First-principles data

formula  space group  case  method  remark  result
CaPtInSn  Cmc21, no. 36  at 2 GPa  r2SCAN+SOC  -  volume 22.0 Å^3/atom
Mg2AsP7  P1, no. 1  -  HSE06  -  longest Mg–neighbour distance in the first coordination sphere 2.927 angstrom
C4H10N2O2  Pnma, no. 62  +0.8% biaxial strain in the (100) plane  SevenNet-l3i5+D3(BJ) (machine-learned potential)  -  strain energy Es 0.173 meV per atom; average in-plane stress (tensile positive) 0.359 GPa
BaCrV2O8  P-3m1, no. 164  -  PET-OMat-S (machine-learned potential)  -  elastic tensor component C44 10.56 GPa; ν_VRH 0.351; aggregate compressional wave velocity VP 4.955 km s⁻¹; transverse elastic wave velocity in the polycrystal 2.372 km s⁻¹; Debye temperature derived from elastic moduli 315.9 K
VHfCN  R3m  -  PBEsol  -  volume 10.2 Å^3/atom
ZrRu3N4  Cmmm, no. 65  -  r2SCAN  -  electronic density of states near the Fermi level (within about 0.2 eV) 0.868 states/eV per atom
CrPt3  P63/mmc, no. 194  spins 90° spiral  PBEsol  -  mean NN distance 2.707 angstrom
Mo2Al3  I4/mmm, no. 139  at 3 GPa  r2SCAN  -  a 3.302 angstrom; lattice constant c 13.73 angstrom; density 6.053 g/cm³; mean NN distance 2.630 angstrom; shortest bond length from Mo to its first coordination sphere 2.549 angstrom; longest Mo–neighbour distance in the first coordination sphere 2.895 angstrom
Rb2SiAsP  Ima2, no. 46  -  PET-OMAD-S (machine-learned potential)  -  volume 30.4 Å^3/atom
Ag2GeS3  Cc, no. 9  -  SevenNet-l3i5 (machine-learned potential)  -  bulk elastic modulus 49 GPa
C14H8N2Se3  Pca21, no. 29  at 4 GPa  r2SCAN+D4  -  electron band mass 2.42 m₀
Ba2CoZnSe6  Fm-3m  -  MACE-MPA-0 (machine-learned potential)  -  frequency of the lowest Γ-point optical mode (negative values denote imaginary frequencies) -57.76 cm-1
La4Bi3Te  P2/c, no. 13  +1% biaxial strain in the (100) plane  r2SCAN  -  longest Bi–neighbour distance in the first coordination sphere 3.331 angstrom; out-of-plane strain normal to (100) -1.015 %
As3Se2S2  C2/m, no. 12  -  r2SCAN  -  As-site bond length averaged over the 6 nearest neighbours 2.734 angstrom
Mn2Fe3Al4  P-3m1, no. 164  at 4 GPa  r2SCAN  -  electronic density of states near the Fermi level (within about 0.2 eV) 0.446 states/eV per atom; spin polarization near the Fermi level -17.17 %; maximum local spin moment 3.113 μB
Li2ReSe3  R-3c, no. 167  -  PBEsol  -  formation enthalpy -0.57 eV per atom
C6H5ClN2O2  Pc  at 0.5 GPa  mTASK  -  calculated VBM–CBM gap 1.99 eV
K2N2Cl  C2/m, no. 12  -  LDA  -  volume 21.0 Å^3/atom
SnGe11  C222, no. 21  -  rVV10  doubtful: it includes the strain energy of another functional's geometry  formation enthalpy 0.05 eV per atom
Ca2LuPt7P3  I-4m2  -  SG4  -  volume 17.0 Å^3/atom
Ru6Al5Si  Cmmm, no. 65  -  mBEEF  -  electronic density of states near the Fermi level (within about 0.4 eV) 0.624 states/eV per atom
Zr2CoNiSb2  P-4m2  -  optB88-vdW  -  calculated VBM–CBM gap 0.00 eV
Ba3V2O6  I4/mmm  -  PBEsol  -  net magnetic moment μ 0.29 μ_B/atom
CaMnIrGe2  I-4m2, no. 119  -  HSE06  -  calculated VBM–CBM gap 0.00 eV
Tl2LiMnH6  P-3m1, no. 164  -  PBEsol  -  volume 11.6 Å^3/atom
Ti3V2N4  C2/m  -  r2SCAN  -  volume 10.0 Å^3/atom
Ti3GaC  Pm-3m, no. 221  +3% biaxial strain in the (001) plane  r2SCAN-L  -  electronic density of states near the Fermi level (within about 0.2 eV) 0.723 states/eV per atom; strain energy Es 25.88 meV per atom; average in-plane stress (tensile positive) 9.605 GPa
BaCaIr2O8  C2  -  PBEsol  -  volume 15.3 Å^3/atom
Au2CoGeS4  Pmn21  spins alternating (001) planes  PBEsol  -  net magnetic moment μ 0.00 μ_B/atom
Mo5Cu2  C2/m, no. 12  -  PET-OMat-S (machine-learned potential)  without LO-TO splitting  highest-frequency Γ mode without LO–TO splitting 236 cm-1
Mg2Hg4SSe5  P3m1  -  SCAN  doubtful: it includes the strain energy of another functional's geometry  formation enthalpy -0.63 eV per atom
ZnSiSb2  Pna21, no. 33  -  PBEsol  -  hole eff. mass (directional harmonic avg.) 0.111 m₀